DFT results

crystal	system	method	remark	result
sinoite (disilicon dinitride oxide)	B_Si, charge 0, spin 1/2, about C1 symmetry, nucleus: O with 2 Si at 1.62 to 1.64 Å, 2.77 Å from the atom with the most spin	HSE06	-	isotropic ¹⁷O hyperfine coupling a -3.60 MHz; axial ¹⁷O hyperfine coupling b (A∥ = a + 2b) -4.12 MHz; quadrupole coupling eQVzz/h of ¹⁷O -5.56 MHz; field-gradient asymmetry η 0.15; net spin on the atom (in its Voronoi cell) 0.021 electrons; net s spin on the atom (in its PAW sphere) 0.001 electrons
germanium (space group Fd-3m) substitutionally doped with nitrogen to 8.1×10²⁰ atoms/cm³ (1.85 atomic percent)	periodic array of neutral dopants, at the undoped r2SCAN lattice, no spin-orbit coupling, conduction band edge taken at L	r2SCAN	not checked against measurements; its carriers are neither clearly free nor bound	energy of the conduction valley at Γ relative to the band edge (undoped host) -0.061 eV; energy of the conduction valley at 0.81 of the way from Γ to X relative to the band edge (undoped host) 0.346 eV
polar orthorhombic (space group No. 29, Pca2_1) ZrO2 containing Ta on 12.5% of cation sites and compensating cation-site vacancies on 3.12% of cation sites	stress-free, one quasi-random Zr27Ta4O64 cell, uniform polarization reversal through the tetragonal structure	r²SCAN+rVV10	-	volume per cation site (at the transition state) 33.79 Å³; theoretical band gap (at the transition state) 4.0 eV
Hf0.5Zr0.5O2:Ce (Pca2₁, Ce on 6.25% of cation sites)	(001) film at -3% biaxial strain, one quasi-random Hf15Zr15Ce2O64 cell, uniform polarization reversal with oxygen crossing the cation planes, through Pbcm	HSE06 on r²SCAN+rVV10 geometries	-	theoretical band gap (at the transition state) 4.0 eV